Computed values

aqueous cleavage of the Ga-O bond of [Ga(OH)3-OSi(OH)3]⁻ (a cluster model of a silicate of Ga) by H2O2 (keeping its O-O bond), pathway other than the lowest located, new ligand first coordinates at the metal center, 3 additional waters treated explicitly, 1 molar etchant / ωB97M-V/C-PCM//B3LYP-D4 (remark: this method missed its lab check; the metal has fewer neighbors than in many solids, so may react far more easily than its film; the metal may hold too few waters; ωB97M-V's barriers on metals are below measured ones; forms with a further bridge, which can be much lower, were left out) / Gibbs free energy of activation ΔG‡ at 25 °C for the greatest climb from the reactants or any previously reached minimum: 75.2 kJ mol⁻¹
Ge-Si bond breaking by NH2O⁻(aq) in SiGe modeled as a GeH2(OH)-SiH3 cluster, extra explicit waters: 3, etchant: 1 M, mechanism: associative / ωB97M-V/C-PCM//B3LYP-D4 (remark: this method missed its lab check; ωB97M-V's barriers for Ge and SiGe are far above those from measured etch rates) / Gibbs free energy of activation ΔG‡ at 25 °C for the greatest climb from the reactants or any previously reached minimum: 73.9 kJ mol⁻¹ / lg(k/s⁻¹) per bond from Eyring theory at 25 °C and c(etchant) = 1 mol/L: -0.2